Simulation summary

formula  symmetry  case  method  remark  surface energy [J/m2]
RuBe8Ge7P16  P-4  (001) surface  r2SCAN  may be polar  1.39
Fe3GaB4(001)  #47  -  r2SCAN  -  1.44
Pd2IrO6  P42/mnm  (110) surface  PBEsol  -  1.02
LiInSiO4(010)  #62  -  r2SCAN  -  1.09
Cu7Al2O10(001)  #2  -  r²SCAN+U+rVV10  -  0.82
Cs3Bi5O9(11-20)  #157  -  r²SCAN+rVV10  may be polar  0.37
ScTa3N4(10-10)  #164  -  r2SCAN  -  2.01
La2Zr2O7 pyrochlore(111)  -  -  r2SCAN  may be polar  1.49
Y2RuRh  Fm-3m  (331) surface  r2SCAN  -  1.71
MnAg3In2  P-3m1  (01-11) surface  r2SCAN  -  0.80
SrPd2Sn(10-13)  #194  -  r2SCAN  -  0.92
Hf3WOs2N(110)  #227  -  r2SCAN  -  2.87
La7Sc8ThO24(10-2)  #6  -  r2SCAN  -  1.24
Zr4Ti2SnTcSe16(001)  #12  -  r²SCAN+rVV10  -  0.17
HgZnTe2(101)  #122  -  r2SCAN  -  0.34
IrPt3Si2(001)  #115  -  r2SCAN  -  2.08